Compound	Symmetry	Theory	Relative energy vs. the P41212 polymorph [meV per atom]
fluorite-type SiO₂	-	rVV10	1208
α-quartz GeO₂	-	GGA-PBE	-0.47
SnF2	P42/mnm	GGA-PBE	95.07